Simulation summary

At the rev-vdW-DF2 level, MoReS4 (P-6m2, no. 187) shows a heat of formation of -0.71 eV atom⁻¹.